Calculations on an F atom (bonded to Xe, and to Hf of the surface) of intact adsorbed XeF2 on clean m-HfO₂(-111) (θ = 0.76 nm⁻²) with PBEsol ΔSCF on r²SCAN+rVV10 geometries (remark: its lab check passed, but had no case like this; at best metastable, as a reacted form is lower; less sure, as electrons probably drifted into a level that the hole pulls down) yield a F 1s binding energy (referenced to the vacuum level of the adsorbate-free surface, calibrated to one measured line) of 690.91 eV.
With HSE06 ΔSCF on r²SCAN+rVV10 geometries, we obtain for an F atom (in a molecule with no bond to the surface; bonded to Cl; accepting 2 H bonds from O; one of 2 alike) of intact adsorbed ClF3 on hydroxylated α-Al₂O₃ (0001) facet with bridge-bonded OH at a surface concentration of 15.3/nm² (θ = 0.73 nm⁻²) (remark: its lab check passed, but had no case like this; less sure, as electrons probably drifted into a level that the hole pulls down) a F 1s binding energy (referenced to the vacuum level of the adsorbate-free surface, calibrated to one measured line) of 689.31 eV.
Calculations on an F atom (bonded to Si of the surface; one of 2 alike) of reacted XeF2 (split into Xe (on Si) and 2 × F (on Si)) on clean (0001) surface of β-Si₃N₄ (θ = 0.67 nm⁻²) with HSE06 ΔSCF on r²SCAN+rVV10 geometries (remark: its lab check passed, but had no case like this; the surface is metastable, as it has a lower form; other products may be lower) yield a F 1s binding energy (referenced to the vacuum level of the adsorbate-free surface, calibrated to one measured line) of 691.86 eV.
With HSE06 ΔSCF on r²SCAN+rVV10 geometries, we obtain for an F atom (in F5W; bonded to W) of the adsorbed product of the step O-H* + WF6 → O-WF5* + HF on hydroxylated wurtzite ZnO(10-10) with 3.0 on-top OH, 3.0 μ-OH and 3.0 H₂O per square nanometre (θ = 0.75 nm⁻²) (remark: its lab check passed, but had no case like this; the product may have lower forms; less sure, as electrons probably drifted into a level that the hole pulls down) a F 1s binding energy (referenced to the vacuum level of the adsorbate-free surface, calibrated to one measured line) of 689.91 eV.
With PBEsol ΔSCF on r²SCAN+rVV10 geometries, we obtain for a surface F atom (bonded to Si of the adsorbate; 0.2 Å below the adsorbate-free surface's top heavy atom) beside reacted SiH3(NMe2) (split into C2H8FNSi (with F from the slab, with no bond to the surface) and H (on Si)) on Si(100)-(2×1):F with F–Si–Si–F dimers (θ = 0.85 nm⁻²) (remark: its lab check passed, but had no case like this; other products may be lower) a F 1s binding energy (referenced to the vacuum level of the adsorbate-free surface, calibrated to one measured line) of 691.46 eV.
Calculations on an F atom (bonded to 3 Rh of the surface; one of 2 alike) of the adsorbed product of the step WF5* → WF4* + F* (earlier: WF6 dissociates at its bond to F) on adsorbate-free Rh (111) facet (θ = 1.01 nm⁻²) with PBEsol ΔSCF on r²SCAN+rVV10 geometries (remark: its lab check passed, but had no case like this; the product may have lower forms) yield a F 1s binding energy (referenced to the Fermi level, calibrated to one measured line) of 682.81 eV.
Calculations on an F atom (bonded to Pt of the surface) of adsorbed atomic F on adsorbate-free Pt (111) facet (θ = 0.94 nm⁻²) with RPBE ΔSCF on r²SCAN+rVV10 geometries (remark: its lab check passed, but had no case like this) yield a F 1s binding energy (referenced to the Fermi level, calibrated to one measured line) of 681.46 eV.
Calculations on an F atom (bonded to 3 Ta of the surface; one of 2 alike) of reacted XeF2 (split into Xe (with no bond to the surface) and 2 × F (on Ta)) on bare Ta(110) (coverage 0.81 per nm²) with r²SCAN ΔSCF on r²SCAN+rVV10 geometries (remark: its lab check passed, but had no case like this; other products may be lower) yield a F 1s binding energy (referenced to the Fermi level, calibrated to one measured line) of 685.40 eV.
Calculations on an F atom (in F2N; bonded to N; one of 2 alike) of reacted NF3 (split into F2N (on Pd) and F (on Pd)) on adsorbate-free Pd (111) facet (θ = 0.95 nm⁻²) with PBEsol ΔSCF on r²SCAN+rVV10 geometries (remark: its lab check passed, but had no case like this; other products may be lower) yield a F 1s binding energy (referenced to the Fermi level, calibrated to one measured line) of 684.85 eV.
With HSE06 ΔSCF on r²SCAN+rVV10 geometries, we obtain for an F atom (in F5W; bonded to W; F-W 1.88 Å; one of 4 alike) of the adsorbed product of the step S-H* + WF6 → S-WF5* + HF on Ge(100)-(2×1), with one SH and one H on each dimer, and every SH on the same side of the row (coverage 0.78 per nm²) (remark: its lab check passed, but had no case like this; the product may have lower forms; less sure, as electrons probably drifted into a level that the hole pulls down) a F 1s binding energy (referenced to the vacuum level of the adsorbate-free surface, calibrated to one measured line) of 690.12 eV.
Calculations on an F atom (bonded to Al of the surface; the higher in binding energy of 2 such) of reacted MoF6 (split into F4Mo (on Al and N) and 2 × F (on Al)) on clean AlN(10-10) (θ = 1.08 nm⁻²) with HSE06 ΔSCF on r²SCAN+rVV10 geometries (remark: its lab check passed, but had no case like this; other products may be lower) yield a F 1s binding energy (referenced to the vacuum level of the adsorbate-free surface, calibrated to one measured line) of 689.10 eV.
With r²SCAN ΔSCF on HSE06 geometries, we obtain for an added F atom (bonded to 1 Si at 1.60 Å; 1.1 Å into the amorphous SiO2 from the interface at the Si face (0001) of 4H-SiC) at an O vacancy with added F (charge 0; spin moment 1 μB; 1.0 Å into the amorphous SiO2 from the interface at the Si face (0001) of 4H-SiC) in a stack of SiO₂ on polar 4H-SiC surfaces (remark: atoms' shifts narrowly missed their lab check; one small model of the interface; the mean of any spin-split line) a F 1s BE (vs. 4H-SiC VBM, calibrated to one measured line) of 685.94 eV.
Calculations on an F atom (bonded to C, and to Ti of the surface; one of 2 alike) of intact adsorbed hexafluorobutadiene on pristine (101) facet of anatase TiO₂ (θ = 0.86 nm⁻²) with r²SCAN ΔSCF on r²SCAN+rVV10 geometries (remark: its lab check passed, but had no case like this; at best metastable, as a reacted form is lower) yield a F 1s binding energy (referenced to the vacuum level of the adsorbate-free surface, calibrated to one measured line) of 693.31 eV.
With PBEsol ΔSCF on HSE06 geometries, we obtain for an added F atom (bonded to 1 Si at 1.67 Å; 1.5 Å into the amorphous SiO2 from the interface) at an O vacancy with added 2 F (charge -2; 0.2 Å into the amorphous SiO2 from the interface) in a stack of m-phase HfO₂(001) on an amorphous SiO₂ layer (remark: atoms' shifts narrowly missed their lab check; one small model of the interface; atoms move off their sites) a core-level F 1s binding energy (from the valence band maximum of monoclinic HfO2, calibrated to one measured line) of 681.36 eV.
Calculations on an F atom (bonded to Ti, and to Ru of the surface; one of 2 alike) of intact adsorbed TiF4 on Ru(0001) surface with a 1/4 ML p(2×2) oxygen adlayer in hcp hollow sites (θ = 0.99 nm⁻²) with RPBE ΔSCF on r²SCAN+rVV10 geometries (remark: its lab check passed, but had no case like this; a bond of the surface opens) yield a F 1s binding energy (referenced to the Fermi level, calibrated to one measured line) of 683.67 eV.
Calculations on an F atom (in F3S; bonded to S, and to Zr of the surface; F-S 1.81 Å, F-surface Zr 2.29 Å) of reacted SF4 (split into F3S (on O and Zr) and F (on Zr)) on clean m-ZrO₂(-111) (θ = 0.75 nm⁻²) with r²SCAN ΔSCF on r²SCAN+rVV10 geometries (remark: its lab check passed, but had no case like this; other products may be lower) yield a F 1s binding energy (referenced to the vacuum level of the adsorbate-free surface, calibrated to one measured line) of 690.89 eV.
With HSE06 ΔSCF, we obtain for an added F atom (bonded to 1 Ga at 1.93 Å and 1 Zn at 2.11 Å with an angle of 117°; 2.6 Å into the amorphous InGaZnO4 from the interface) at Sn on Ga's site with added F (charge 0; 2.8 Å into the amorphous InGaZnO4 from the interface) in a stack of amorphous Al₂O₃/amorphous InGaZnO₄ heterostructure (remark: atoms' shifts narrowly missed their lab check; one small model of the interface; includes a wider rearrangement of the stack) a F 1s peak position (binding energy, amorphous InGaZnO₄ VBM at zero, calibrated to one experimental peak) of 681.41 eV.
Calculations on an F atom (in ClF, which has no bond to the surface; bonded to Cl) of reacted ClF3 (split into ClF (with no bond to the surface) and 2 × F (on Si)) on 4H-SiC(0001), with one H on each top Si atom (coverage 1.02 per nm²) with r²SCAN ΔSCF on r²SCAN+rVV10 geometries (remark: other products may be lower; less sure, as electrons probably drifted into a level that the hole pulls down; a charge-transfer final state, so the main line may lie higher) yield a F 1s binding energy (referenced to the vacuum level of the adsorbate-free surface, calibrated to one measured line) of 689.03 eV.
With r²SCAN ΔSCF on r²SCAN+rVV10 geometries, we obtain for an F atom (in C2F3O2; bonded to C; one of 3 alike) of reacted CF3COOH (split into C2F3O2 (on Cu) and H (on O)) on bare Cu2O(111) (coverage 0.81 per nm²) (remark: its lab check passed, but had no case like this; another termination may be more stable; the surface is metastable, as it has a lower form; includes a rearrangement of the slab; other products may be lower; less sure, as electrons probably drifted into a level that the hole pulls down) a F 1s binding energy (referenced to the vacuum level of the adsorbate-free surface, calibrated to one measured line) of 692.84 eV.
With PBEsol ΔSCF on r²SCAN+rVV10 geometries, we obtain for an F atom (bonded to 3 La of the surface; F-surface La 2.38 to 2.55 Å) of reacted NF3 (split into NO (with O from the slab, on La and O) and 3 × F (on La)) on bare hexagonal La₂O₃(0001) surface (θ = 0.83 nm⁻²) (remark: its lab check passed, but had no case like this; other products may be lower; a little less sure, as it converged slowly) a F 1s binding energy (referenced to the vacuum level of the adsorbate-free surface, calibrated to one measured line) of 689.13 eV.
Calculations on an F atom (in F3S, which has no bond to the surface; bonded to S; F-S 1.58 Å) of reacted SF6 (split into F3S (with no bond to the surface), F (on In), F (on As) and F (on Ga)) on bare In0.5Ga0.5As(110) (coverage 0.69 per nm²) with PBEsol ΔSCF on r²SCAN+rVV10 geometries (remark: its lab check passed, but had no case like this; the alloy is an ordered stand-in; other products may be lower; less sure, as electrons probably drifted into a level that the hole pulls down) yield a F 1s binding energy (referenced to the vacuum level of the adsorbate-free surface, calibrated to one measured line) of 692.58 eV.
With PBEsol ΔSCF on HSE06+D3(BJ) geometries, we obtain for an added F atom (bonded to 1 H at 1.02 Å; 0.9 Å into the amorphous SiO2 from the interface) at an S vacancy with added 2 F (charge 0; 0.8 Å into the monolayer MoS2 from the interface) in a stack of amorphous SiO2 on monolayer MoS2 (remark: atoms' shifts narrowly missed their lab check; one small model of the interface) a F 1s core binding energy relative to EV of monolayer MoS₂, with one-line calibration to experiment of 682.32 eV.
Calculations on an F atom (in F5Mo; bonded to Mo; accepting an H bond from O; one of 4 alike) of reacted MoF6 (split into F5MoO (with O from the slab, on In) and F (on In)) on hydroxyl-terminated bixbyite In₂O₃(111) with 3.4 bridging OH groups per square nanometer (θ = 0.56 nm⁻²) with r²SCAN ΔSCF on r²SCAN+rVV10 geometries (remark: its lab check passed, but had no case like this; other products may be lower; less sure, as electrons probably drifted into a level that the hole pulls down) yield a F 1s binding energy (referenced to the vacuum level of the adsorbate-free surface, calibrated to one measured line) of 689.80 eV.
Calculations on an F atom (bonded to N of the surface) of reacted SF6 (split into F3S (on N), F (on N) and 2 × F (on Ga)) on clean GaN(10-10) (θ = 1.01 nm⁻²) with HSE06 ΔSCF on r²SCAN+rVV10 geometries (remark: its lab check passed, but had no case like this; other products may be lower; less sure, as electrons probably drifted into a level that the hole pulls down) yield a F 1s binding energy (referenced to the vacuum level of the adsorbate-free surface, calibrated to one measured line) of 690.63 eV.